DFT results

(101) face of alpha-cristobalite SiO2 carrying 4.9 hydroxyls per square nanometre as single silanols, N atom (in C9H16HfN2; bonded to 2 C and Hf) of the adsorbed product of the step O-Hf(C5H5)(NMe2)2* + H → O-Hf(C5H5)(NMe2)(NMeCH2)* + H2 (earlier: HfCp(NMe2)3 binds at O-H and loses NMe2 as HNMe2), adsorption density 0.61 nm⁻² / r2SCAN ΔSCF on r2SCAN+rVV10 geometries (remark: not checked against measurements; the product may have lower forms) / core-level N 1s binding-energy shift (relative to N bonded to 2 C and Hf in gaseous HfCp(NMe2)3) 0.99 eV / initial-state part of the N 1s shift (relative to N bonded to 2 C and Hf in gaseous HfCp(NMe2)3) 1.66 eV / final-state (screening) part of the N 1s shift (relative to N bonded to 2 C and Hf in gaseous HfCp(NMe2)3) -0.67 eV